First-principles data

When RbDyS2 (#166) is calculated with HSE (remark: 4f levels left out), the calculated smallest direct gap is 3.92 eV.
When YSc2Pd9 (#123) is calculated with r²SCAN, the Bader volume averaged over Y sites is 13.1 Å3, the Bader volume averaged over Sc sites is 9.9 Å3 and the Bader volume averaged over Pd sites is 17.9 Å3.
When SnBi (#44) is calculated with r2SCAN+rVV10, the density of states at the Fermi level is 0.53 per eV per atom.
When NaCm3SiS7 (#173) is calculated with r²SCAN, the E_hull is 25 meV/atom, the cohesive energy (E_coh) is 4.95 eV/atom, the volumetric mass density is 6.58 g/cm^3, the total magnetic moment is 0.00 μB per formula unit and the formation energy E_f calculated with spin–orbit coupling (SOC) is -1.779 eV/atom.
When NdCo2As2 (I4/mmm) is calculated with r²SCAN (remark: metallic, and in good metals electrons carry most of the heat), the B/G is 1.68, the longitudinal sound velocity is 5.02 km/s, the transverse elastic wave velocity v_t is 2.89 km/s, the average elastic wave velocity v_m is 3.21 km/s, the Debye temp. is 375 K and the minimal lattice thermal conductivity (k_min) is 0.93 W/(m K).
We ran HSE on K2Nd2US6 (#12) (remark: 4f levels left out) and found that its calculated smallest direct gap is 2.67 eV.
When K2TiSnCl8 (#10) is calculated with r2SCAN+rVV10, the E_hull is 104 meV/atom, the cohesive energy (E_coh) is 3.54 eV/atom, the volumetric mass density is 2.53 g/cm^3 and the formation energy E_f calculated with spin–orbit coupling (SOC) is -1.812 eV/atom.
Experiment gives SiC (α, P63mc) an electron mass of 0.6 m_e (averaged effective mass). We ran r²SCAN on 19H-SiC (P3m1) and found that its conduction-band effective mass is 0.48 m_e.
We ran r²SCAN on Ca2Au3Zn (#8) and found that its real part of the dielectric function at 633 nm is -3.8 and its imaginary part of the relative permittivity at 633 nm is 12.
When Fe7Co (#47) is calculated with r²SCAN, the real part of the dielectric function at 633 nm is -1.4 and the imaginary part of the relative permittivity at 633 nm is 19.
We ran r2SCAN shifted to the HSE06 gap on In2CrZr2S6 (#12) and found that its refractive index along the a axis at 589 nm is 2.74, its refractive index n_b at 589 nm is 2.98 and its refractive index at 589 nm normal to the ab plane is 3.42.
We ran r²SCAN on Mg3RhIr2Ga3 (#189) and found that its G-modulus is 57.1 GPa, its Young's modulus E is 150 GPa, its Poisson's ratio is 0.31, its volumetric mass density is 9.18 g/cm^3, its bulk modulus is 131 GPa and its universal anisotropy is 0.09.
We ran r²SCAN on ZrAu2Zn8 (#71) and found that its L* value is 83, its a* value is -1, its CIELAB b* (+ yellow, − blue) is 0.00 and its chroma C* is 1.
When Sc5PS4 (#71) is calculated with HSE, the calculated bandgap energy is 0.00 eV.
We ran r²SCAN on CaAgSn2 (#123) and found that its unscreened Drude plasma energy is 6.96 eV, its lowest bare plasma energy over all polarisations is 5.92 eV, its ħω of the lowest plasmon is 12.53 eV, its Q_LSP (−ε′/ε″) at 633 nm is 0.93, its solar absorptance of an opaque sample is 25 % and its fraction of daylight transmitted by a 10-nm-thick film is 26 %.
When the 119Sn Mössbauer parameters of NaTlSnBr6 (#163) is calculated with r2SCAN+rVV10, the Sn isomer shift relative to CaSnO3 or SnO2 is 1.08 mm/s, the tin quadrupole splitting Δ is 0.02 mm/s, the tin electric field gradient (V_zz) is -0.20 ×10²¹ V/m² and the tin electric field gradient (EFG) asymmetry parameter is 0.00.